{"compound": "LaMn2Rh3", "space_group": "P6/mmm, #191", "system": "neutral La-on-Mn antisite, 36 atoms/cell", "method": "DFT (PBEsol)", "density of states within about 0.4 eV of the Fermi level [states/eV per atom]": 0.755, "spin polarisation near the Fermi level [%]": 9.76, "net spin moment of the cell [μB]": 37.1, "largest spin moment on one atom [μB]": 3.157}